{"compound": "trigonal MoSn4S10", "space_group": "P-3m1, No. 164", "method": "HSE06 hybrid DFT", "remark": "doubtful: it includes the strain energy of another functional's geometry", "ΔEf [eV per atom]": -0.36}
{"compound": "rhombohedral Ag4Pb", "space_group": "R-3m, No. 166", "method": "AM05", "remark": "doubtful: it includes the strain energy of another functional's geometry", "ΔEf [eV per atom]": 0.14}
{"compound": "rhombohedral PtPdGe2Si2", "space_group": "R-3m, No. 166", "method": "MACE-MPA-0 (machine-learned potential)", "ΔEf [eV per atom]": -0.24}
{"compound": "SbNi8CuSn2", "space_group": "P3m1", "method": "r2SCAN+rVV10", "ΔEf [eV per atom]": -0.08}
{"compound": "trigonal NaTi2Cl6", "space_group": "P-31m, No. 162", "method": "DFT-LDA", "remark": "doubtful: it includes the strain energy of another functional's geometry", "ΔEf [eV per atom]": -1.80}
{"compound": "orthorhombic SnTiO3", "space_group": "Amm2, No. 38", "method": "DFT-LDA", "remark": "doubtful: it includes the strain energy of another functional's geometry", "ΔEf [eV per atom]": -2.52}
{"compound": "tetragonal MnAl2B2", "space_group": "P4/mbm, No. 127", "method": "optB86b-vdW", "ΔEf [eV per atom]": -0.17}
{"compound": "MgTaRuAu", "space_group": "F-43m", "method": "MACE-MPA-0 (machine-learned potential)", "ΔEf [eV per atom]": -0.12}